First-principles data

We ran r²SCAN+rVV10 on cubic Nd$_3$Au$_3$Sb$_4$ [I-43d] (calculated at 300 K) and found that its cubic forces at classical thermal displacements percent of harmonic is 19, its four phonon percent of heat carrying phonons scattering is 4 and its tunnelling percent of conductivity is 8. We ran r²SCAN on skutterudite IrSb$_3$ (calculated at 300 K) and found that its cubic forces at classical thermal displacements percent of harmonic is 13, its four phonon percent of heat carrying phonons scattering is 3 and its tunnelling percent of conductivity is 1. When uvarovite (Ca$_3$Cr$_2$Si$_3$O$_{12}$) (calculated at 300 K) is calculated with r²SCAN+U, the cubic forces at classical thermal displacements percent of harmonic is 13, the four phonon percent of heat carrying phonons scattering is 4 and the tunnelling percent of conductivity is 11. When orthorhombic MnMoTeO$_6$ [P2$_1$2$_1$2] (calculated at 300 K) is calculated with r²SCAN+U+rVV10, the cubic forces at classical thermal displacements percent of harmonic is 14, the four phonon percent of heat carrying phonons scattering is 14 and the tunnelling percent of conductivity is 19. When tetragonal GeVO$_4$ [I-4] (calculated at 300 K) is calculated with r²SCAN+U, the cubic forces at classical thermal displacements percent of harmonic is 16, the four phonon percent of heat carrying phonons scattering is 38 and the tunnelling percent of conductivity is 4. When yttrium gallium garnet (Y$_3$Ga$_5$O$_{12}$) (calculated at 600 K) is calculated with r²SCAN, the cubic forces at classical thermal displacements percent of harmonic is 21, the four phonon percent of heat carrying phonons scattering is 5 and the tunnelling percent of conductivity is 26. We ran r²SCAN+rVV10 on monoclinic BiMnIn$_2$S$_6$ [P2$_1$/m] (calculated at 300 K) and found that its cubic forces at classical thermal displacements percent of harmonic is 19, its four phonon percent of heat carrying phonons scattering is 9 and its tunnelling percent of conductivity is 16. When cubic Ca$_3$Sc$_2$Ge$_3$O$_{12}$ [Ia-3d] (calculated at 300 K) is calculated with r²SCAN, the cubic forces at classical thermal displacements percent of harmonic is 15, the four phonon percent of heat carrying phonons scattering is 5 and the tunnelling percent of conductivity is 18.